First-principles data

According to DFT (PBE), Al$_2$NP (R3m, #160) (remark: doubtful: it includes the strain energy of another functional's geometry) has an enthalpy of formation of -0.68 eV atom⁻¹.